| formula | space group | functional | result |
|---|---|---|---|
| Li2FeIO6 | R-3 | r²SCAN+U | average volume per atom 10.0 Å³/atom |
| tetragonal La2RhIn8 | P4/mmm | linear response in PBEsol | λe-ph 0.32 |
| trigonal Sr2SnSe3 | P-3m1 | HSE06 | theoretical minimum direct energy gap 1.93 eV; theoretical band gap in the presence of spin-orbit coupling 1.86 eV |
| hexagonal KSnAs | P63mc | G₀W₀@r²SCAN (with r²SCAN's spin-orbit coupling added) | theoretical minimum direct band gap (G0W0+SOC) 1.38 eV; theoretical G0W0+SOC direct–fundamental gap difference 0.00 eV |